Computed values

With r2SCAN+rVV10, we obtain for the reaction O-MoCl4* + N2H4 → O-MoCl3(NHNH2)* + HCl (co-reactant's ligand exchange; following O-H* + MoCl5 → O-MoCl4* + HCl; the grafted Mo is bonded to one O of the surface) on hydroxylated (101) surface of α-cristobalite SiO₂, 4.9 OH nm⁻², all single silanols (1.63 nm² cell) a length of the new Mo-N bond in the product of 1.97 Å and a length of the new H-O bond in the product of 0.96 Å.
Calculations on the reaction N-H* + Mo(NtBu)2(NMe2)2 → N-Mo(NtBu)2(NMe2)* + HNMe2 (Mo(NtBu)2(NMe2)2 = bis(tert-butylimido)bis(dimethylamido)molybdenum) on a-Si₃N₄ slab terminated by NH₂ (4.3 nm⁻²) and NH (4.3 nm⁻²) (2.33 nm² cell) with r2SCAN+rVV10 (remark: its edge-sharing tetrahedra may be unusually reactive; one patch of a glass that a learned potential made; the slab has a lower form) yield a length of the new Mo-N bond in the product of 1.99 Å.
With r2SCAN+rVV10, we obtain for the reaction N-H* + Mo(MeCp)(CO)2(NO) → N-Mo(CO)2(NO)* + MeCpH (Mo(MeCp)(CO)2(NO) = dicarbonyl(methylcyclopentadienyl)(nitrosyl)molybdenum) on AlN(0001), with NH2 on three in four of the top Al atoms and NH3 on the rest (1.00 nm² cell) (remark: the polar slab has an unscreened field) a length of the new Mo-N bond in the product of 2.27 Å.
Calculations on the reaction N-H* + MoOCl4 → N-MoOCl3* + HCl on amorphous Si2N2O with 1.7 NH2, 3.4 OH and 3.4 NH per nm² (1.18 nm² cell) with r2SCAN+rVV10 (remark: its edge-sharing tetrahedra may be unusually reactive; one patch of a glass that a learned potential made; other bonds change too; the slab has a lower form) yield a length of the new Mo-N bond in the product of 1.95 Å.